DFT results

FeGa3O6 [R3] by DFT-PBEsol => enthalpy of formation -1.75 eV per atom
GeO4Si [P6_3mc] by DFT-PBEsol (remark: doubtful: it includes the strain energy of another functional's geometry) => enthalpy of formation -2.21 eV per atom
HfO12Si3Ti2 [P1] by DFT-PBE (remark: doubtful: it includes the strain energy of another functional's geometry) => enthalpy of formation -2.87 eV per atom
Bi2GeSb2SnTe8 [Cm] by PET-MAD-S 1.6 (machine-learned potential) (remark: doubtful: it includes the strain energy of another functional's geometry) => enthalpy of formation -0.18 eV per atom
NbMo2 [P-3m1] by DFT-PBEsol => enthalpy of formation 0.30 eV per atom
MgCdZn2O4 [P3m1] by DFT-PBEsol => enthalpy of formation -1.62 eV per atom
S7SeSn2Ti2 [Cm], sheet, 1 layer by PBE+D3(BJ) => enthalpy of formation -0.77 eV per atom
IrSi2Ti [Pmc2_1] by DFT (r2SCAN) => enthalpy of formation -0.55 eV per atom
RuIr [P-6m2] by SevenNet-0 (machine-learned potential) => enthalpy of formation -0.02 eV per atom
Au4Lu3ScSn4 [P-43m] by PET-OMAD-S (machine-learned potential) => enthalpy of formation -0.81 eV per atom
ZrInC2 [P2/m] by MS2 (remark: doubtful: it includes the strain energy of another functional's geometry) => enthalpy of formation 0.40 eV per atom
MgO2Zn [P3m1] by SevenNet-0+D3(BJ) (machine-learned potential) => enthalpy of formation -2.11 eV per atom
YAgAu3In [R3m] by DFT (LDA) => enthalpy of formation -0.46 eV per atom
Cd3S8Zn5 [Pm] by PET-OMat-S (machine-learned potential) => enthalpy of formation -0.73 eV per atom
Na2PdI2Br4 [I4/mmm] by DFT (r2SCAN) => enthalpy of formation -0.93 eV per atom
GeSi11 [P-4m2] by DFT-PBE => enthalpy of formation 0.01 eV per atom